DFT results

1. amorphous HfO2 with 6.7 OH per nm², methoxytrimethylsilane adsorbed, 1.19 nm² cell: transition-state theory on optB88-vdW//r²SCAN+rVV10 (remark: not checked against measurements; one patch of a glass that a learned potential made) Arrhenius activation energy of molecular desorption (250 °C) 1.21 eV, log10 of the rate constant of molecular desorption in s⁻¹ (150 °C) 4.4, log10 of the rate constant of molecular desorption in s⁻¹ (250 °C) 7.2, log10 of the rate constant of molecular desorption in s⁻¹ (350 °C) 9.0, log10 of the rate constant of molecular desorption in s⁻¹ (450 °C) 10.3
2. clean a-InGaZnO4 slab, O atom (bonded to H and C, and to Zn of the surface; donating an H bond to O) of intact adsorbed EtOH, coverage = 0.86/nm2: r²SCAN on r²SCAN+rVV10 geometries (remark: one small patch, and a learned potential made the glass) Bader charge of O (ground state) -1.24 e, Bader charge of O (with the core hole, counting its charge) -0.76 e, adsorbate's gain of Bader electrons with the core hole (which overstates the charge transfer) 0.22
3. two-atom system of uncharged Kr and Pb in free space, pair energy minus the sum of the isolated-atom energies, lowest state found: scalar-relativistic LDA (remark: not checked against measurements; lacks spin-orbit coupling, which matters here) interaction energy (3 Å apart) -0.229 eV, interaction energy (3.25 Å apart) -0.220 eV
4. otherwise H-covered Si(001)-2×1, with one C atom in the nearest like top site that isn't bonded to the site, reaction Cl* + H* → HCl(g) (recombinative desorption) at the two atoms of one dimer (Si-Cl and Si-H), 2.36 nm² cell: HSE06-D3(BJ)//r²SCAN+rVV10 (remark: not checked against measurements) reaction energy (to the separated products) 2.98 eV, reaction energy (to the adsorbed products, before desorption) 2.68 eV, desorption energy of the gaseous product 0.30 eV
5. a-SiO2 with 4.1 OH/nm², reaction O-Si(nPr)Cl2* + H2O → O-Si(nPr)Cl(OH)* + HCl (co-reactant's ligand exchange; following O-H* + Si(nPr)Cl3 → O-Si(nPr)Cl2* + HCl; the grafted Si is bonded to one O of the surface), 1.45 nm² simulation cell: r²SCAN+rVV10 (remark: one patch of a glass that a learned potential made) Bader charge of the reacting Si atom at the transition state 3.06 e, Bader charge of the reacting Cl atom at the transition state -0.76 e, Bader charge of the reacting O atom at the transition state -1.30 e, Bader charge of the reacting H atom at the transition state 0.63 e
6. second intermediate in the aqueous cleavage of the Si-Si bond of Si(GeH3)2(OH)-SiH3 (a cluster model of SiGe) by OH⁻, 3 further explicit waters, etchant at 1 mol/L, associative path; at this point: with the bond broken and a new group on the center: B3LYP-D4/C-PCM Si-Si distance (bond to the leaving group) 4.078 Å
7. Mo(110) slab with a p(2×1) array of O adatoms in threefold-coordinated hollows (½ monolayer), surface Mo atom (bonded to O and 10 Mo, and to 2 C of the adsorbate; 1.0 Å below the adsorbate-free surface's top heavy atom) beside intact adsorbed (benzene)(1,3-cyclohexadiene)ruthenium, coverage = 0.89/nm2: r²SCAN on r²SCAN+rVV10 geometries (remark: partly dissociated, with a bond stretched by over 18%; at best metastable, as a reacted form is lower) Bader charge of Mo (ground state) 0.57 e, Bader charge of Mo (with the core hole, counting its charge) 0.11 e
8. gaseous GeH2(NHMe2), name: (dimethylamine)dihydridogermanium: binary-encounter-Bethe (BEB) theory on Hartree-Fock orbitals with an ωB97M-V threshold (remark: not checked against measurements) total electron-impact ionization cross section at 50 eV 12.5 Å², total electron-impact ionization cross section at 70 eV 12.8 Å², total electron-impact ionization cross section at 100 eV 12.1 Å², total electron-impact ionization cross section at 200 eV 9.24 Å², total electron-impact ionization cross section at 500 eV 5.27 Å², total electron-impact ionization cross section at 1000 eV 3.16 Å²
9. non-crystalline In–Ga–Zn oxide with [In]:[Ga]:[Zn] = 1:3:2, O atom (neighbours Ga at 1.88 Å (which has 4 O), Zn at 2.05 Å (4 O), Zn at 2.10 Å (5 O), Zn at 2.14 Å (5 O); 2.47 Å from the defect) at an O vacancy (charge +1; the missing O was bonded to 3 Ga; nearest metals Ga at 1.7 Å, Ga at 1.7 Å, Zn at 3.1 Å, Ga at 3.3 Å and Zn at 3.3 Å): HSE06 on r²SCAN geometries (remark: a learned potential made the glass; this form is never the stable one in HSE06) net s spin on the atom (in its PAW sphere) 0.006 electrons, net p spin on the atom (in its PAW sphere) 0.047 electrons
10. vapor-phase ligand metathesis of HfF4 with SiH2Cl2 giving HfClF3 and SiH2ClF: PBE0-D3(BJ)//ωB97X-D3(BJ) (remark: not checked against measurements) activation enthalpy at 298 K (from separated reactants, singlet path) 29.3 kJ/mol
11. the gas-phase reaction WCl6 → WCl5 + Cl: r²SCAN-D4//PBE0-D3(BJ) (remark: spin-orbit coupling is treated only roughly) bond dissociation enthalpy at 298 K 241.0 kJ/mol
12. gas-phase dissociative electron attachment e⁻ + ZnH(OMe) → ZnH + OCH3⁻: CCSD(T)//ωB97X-D3(BJ) (remark: not checked against measurements) thermochemical threshold energy at 0 K 2.34 eV